crystal  symmetry  system  functional  remark  work function [eV]
SrAu2Ga2Sn(11-20)  P-3m1, #164  4.5 Å thick  HSE  -  3.92
NbGe  -  (001)-oriented slab, thickness of about 10 Å, with substitution of the outermost Nb by Ta  HSE  -  4.16
Sr2PdZn  R3m  (11-20) surface, 4.4 Å film  HSE  -  2.60
Pd8Au3  -  (100) film, about 8 Å thick ({510} on the underlying cubic axes)  GGA-PBEsol  -  5.13
Nb2IrPd  -  (110)-oriented slab, thickness of about 8 Å, with substitution of the outermost Nb by Ta  HSE  -  4.24
KPrO2  R-3m  (11-20) surface, 3.6 Å film  PBEsol+SOC  -  1.63
CdO  -  (10-10)-oriented slab, thickness of about 13 Å, with substitution of the outermost O by Se  GGA-PBEsol  -  4.99
Zr3RhCo2Ga3(10-10)  P-62m, #189  12.0 Å thick  HSEsol  -  4.09
Ir2Rh(110)  P4/mmm, #123  7.6 Å thick  r2SCAN+SOC  -  5.43
MgHfAs2(11-20)  R-3m, #166  11.4 Å thick  LDA  -  4.61
Ta2BP(11-20)  P63/mmc, #194  8.3 Å thick  GGA-PBEsol  -  4.32
In2Ga6Se7S  -  Br substituting for Se (site 1 of 7) in a sheet, 1 out of 14  GGA-PBEsol  doubtful  3.94
Sb4Se3Te3  -  Pb substituting for Sb (site 2 of 4) in a sheet, 1 out of 8  LDA  doubtful  5.51
BaMg3Ga2  C2/m  (110) surface, 8.8 Å film  HSE  -  3.01
CoCu2Al4(001)  C2/m, #12  8.0 Å thick  HSE  -  3.95
MgZn2Al2(100)  I4/mmm, #139  9.7 Å thick  LDA  -  4.24